PET-OMat-S (machine-learned potential) run on Rb4KH5 (space group R-3m) finished: C44 = 9.25 GPa, Poisson's ratio νH in the Hill approximation = 0.187, polycrystalline P-wave velocity = 3.093 km/s, S-wave velocity of the polycrystalline material = 1.920 km/s, Debye temperature ΘD from the average sound velocity = 210.7 K
PBEsol run on InScB2N4 (space group I-42m) finished: cell volume per atom = 9.6 Å³ per atom
r2SCAN run on Nb6Pt3Cu2Ni (space group C2/m) finished: cell volume per atom = 15.4 Å³ per atom
PBEsol run on Pd3InSnBi (space group No. 146) finished: frequency of the lowest Γ-point optical mode (negative values denote imaginary frequencies) = 47.88 1/cm
HSE06 run on FeRuRhGe (space group No. 216) finished: average DOS within approximately ±0.2 eV of the Fermi level = 0.267 states/eV per atom, degree of spin polarisation around EF = 40.49 %, maximum site-projected spin moment = 3.616 μB
PET-OMat-S+D3(BJ) (machine-learned potential) run on CsLaTe2 (space group No. 160) finished: formation energy = -1.46 eV per atom
MACE-MPA-0 (machine-learned potential) run on Cd2Mg5Te7 (space group No. 160) finished: GH = 11.69 GPa, Young's modulus (Voigt–Reuss–Hill average) = 31.42 GPa, C11 = 52.86 GPa, C12 = 25.97 GPa, C13 = 22.13 GPa, C33 = 55.48 GPa
optB86b-vdW run on TiRu3C (space group Pm-3m), on the lattice of ZrRu3C finished: frequency of the lowest Γ-point optical mode (negative values denote imaginary frequencies) = 76.49 1/cm
r2SCAN run on CaZnGa2 (space group R-3m) finished: average DOS within approximately ±0.2 eV of the Fermi level = 0.323 states/eV per atom, ⟨vF⟩ = 7.741 10⁵ m/s, Drude plasma energy ħω_p averaged over directions = 5.310 eV, Drude plasma frequency for light polarized in the basal plane = 5.697 eV, Drude plasma energy ħω_p along the c axis = 4.437 eV, (ρλ)_avg over directions = 15.07 10⁻¹⁶ Ω m²
PBEsol run on CaAl3Zn (space group No. 107) finished: cell volume per atom = 19.4 Å³ per atom
RS-DDH run on WSTe (space group No. 160) finished: calculated E_gap = 0.99 eV
MACE-MPA-0 (machine-learned potential) run on SrAl2PtPb (space group No. 107) finished: cell volume per atom = 23.6 Å³ per atom
WC run on K2BiRuO6 (space group No. 225) finished: net magnetization = 0.10 Bohr magnetons per atom
rSCAN run on LiAgTe (space group No. 67) finished: formation energy = -0.56 eV per atom
mBJ run on ScYAl2N4 (space group P2/m) finished: reciprocal of the direction-averaged inverse hole effective mass = 0.555 m_0
MACE-MPA-0 (machine-learned potential) run on ZrSnO4 (space group No. 109) (remark: without LO-TO splitting) finished: highest Γ-point phonon frequency = 729 1/cm
r²SCAN+D3(BJ) run on Ga4Te3Se (space group No. 156), shear strain of +1.5% between the [0001] and [11-20] directions finished: calculated min. direct gap = 0.753 eV
HSE06 run on Hf2CoP (space group No. 38) finished: average DOS within approximately ±0.2 eV of the Fermi level = 0.660 states/eV per atom, ⟨vF⟩ = 3.408 10⁵ m/s
PET-OMAD-S (machine-learned potential) run on Ga3Al5As4P4 (space group No. 160) finished: K0 = 74 GPa
PBEsol run on SrCuBiS3 (space group No. 63) finished: cell volume per atom = 21.9 Å³ per atom
PBEsol run on MgLaPd2 (space group P4/mmm) finished: frequency of the lowest Γ-point optical mode (negative values denote imaginary frequencies) = 70.44 1/cm
mBEEF run on TaNbRu (space group No. 107) finished: cell volume per atom = 16.1 Å³ per atom
HSE06 run on Cu2ZnGeTe4 (space group No. 121), -4.5% [110] uniaxial strain finished: cell volume per atom = 26.8 Å³ per atom
HSE12s run on PdAgZn (space group No. 107) (remark: doubtful: it relaxed to a cell whose proportions differ from the given one's by over 8%) finished: cell volume per atom = 15.6 Å³ per atom